r2SCAN+rVV10 predicts that the (010) surface of Se5Sn6 (No. 12) (remark: perhaps lowered by a distortion) has a surface energy of 0.21 J/m^2.

DFT-r2SCAN predicts that the (110) surface of Ni3RhSi4 (No. 31) (nonmagnetic calculation) has a surface energy of 1.86 J/m^2.

r2SCAN+rVV10 predicts that the (010) surface of SrBiO3 (P21/c) has a surface energy of 0.89 J/m^2.

DFT-r2SCAN gives the (061) surface of I3LiSn (No. 36) a surface energy of 0.11 J/m^2.

r2SCAN+rVV10 gives the (131) surface of Cu5Si2 (No. 63) a surface energy of 1.33 J/m^2.

DFT-r2SCAN predicts that the (010) surface of Ti2Ge3 (Cmce) has a surface energy of 1.40 J/m^2.

DFT-r2SCAN predicts that the (103) surface of Ni4Sn (Imma) has a surface energy of 1.77 J/m^2.

DFT-r2SCAN predicts that the (114) surface of AlBaFGe (No. 129) has a surface energy of 0.70 J/m^2.